crystal & symmetry & theory & DOS near E$_{F}$ (about ±0.2 eV) [states/eV per atom] \\
\hline
AgPd$_{4}$ & R-3m & PBEsol & 1.627 \\
Ba2TaSnO6 & P4/mmm & PBEsol & 0.104 \\